1. amorphous InGaZnO4 (cooled at 270 K/ps), In atom (neighbours O at 2.05, 2.16, 2.20, 2.21, 2.28 and 2.30 Å; nearest metal Zn at 2.73 Å; 4.7 Å from the defect) at an O vacancy (charge +1; the missing O was bonded to 1 In, 1 Ga and 2 Zn; nearest metals Ga at 1.7 Å, In at 2.4 Å, Zn at 2.4 Å, Zn at 2.9 Å and Zn at 3.4 Å): DFT (r2SCAN) (remark: a learned potential made the glass; the structure isn't a minimum in HSE06; this form is never the stable one in HSE06) s-projected atomic spin population (PAW sphere) 0.001 electrons, p contribution to the atom's net spin in its projector augmented-wave (PAW) sphere 0.001 electrons, d contribution to the atomic spin moment inside the PAW sphere 0.001 electrons